YCaNa3Se4 (space group P-43m, no. 215) was studied in DFT-PBEsol (remark: without LO-TO splitting), where its top zone-centre optical mode equals 263 1/cm.

Within PET-OMat-S (machine-learned potential), MoPtO4 (space group P2/c, no. 13) (remark: without LO-TO splitting) is found to have a top zone-centre optical mode of 620 1/cm.

Within DFT-HSE06, Cd2Hg2SSe2Te (space group Amm2) is found to have a computed electronic band gap of 0.20 eV.

LuNi4Ga2Al (space group R-3m) (-0.5% biaxial strain in the (10-10) plane) was studied in DFT-PBEsol, where its volume equals 13.4 A^3/atom.

Within DFT-r2SCAN, LiAg2TaSe4 (space group I-4) (remark: doubtful) is found to have a conduction-band effective mass of 0.80 m0.

GaIn3Pt10Y2 (space group Amm2, no. 38) was studied in SCAN+rVV10 (remark: doubtful: it includes the strain energy of another functional's geometry), where its ΔEf equals -0.79 eV per atom.

Within rVV10, C4H15B11Br6Sn (space group P-1, no. 2) is found to have a computed smallest valence-to-conduction band gap at the same k-point of 3.497 eV.

Within DFT-HSE06, Zr3Sr4O10 (space group I4/mmm, no. 139) (+2% [110] uniaxial strain) is found to have a computed electronic band gap of 4.69 eV.

Within DFT-HSE06, NbHf2AlO8 (space group I-4m2, no. 119) (-2.4% (001) biaxial strain) is found to have an energy at which optical absorption first reaches 10 per micrometre of 5.585 eV, a 589 nm reflectivity of 11.09 %, an index of refraction n for 589 nm light of 1.999, an Im(ñ) at 589 nm of 0.000, an index of refraction n for 193 nm light of 2.437 and an Im(ñ) at 193 nm of 0.404.

TaCo2Al5 (space group I4/mmm) was studied in LDA (VWN), where its density of electronic states g(E) within roughly 0.2 eV on either side of the Fermi level equals 0.220 states/eV per atom.

AuLi3I4 (space group Amm2, no. 38) was studied in DFT-PBEsol, where its harmonic average of the effective mass of holes over crystal directions equals 0.626 m0, its shear modulus (VRH average) equals 5.17 GPa, its E_Hill equals 14.25 GPa, its Poisson's ratio (Voigt–Reuss–Hill average) equals 0.378 and its longitudinal sound velocity vl (polycrystalline) equals 2.359 km s⁻¹.

SnMg2Te4 (space group I-42m, no. 121) was studied in DFT-PBEsol (remark: doubtful), where its static relative permittivity equals 10.6.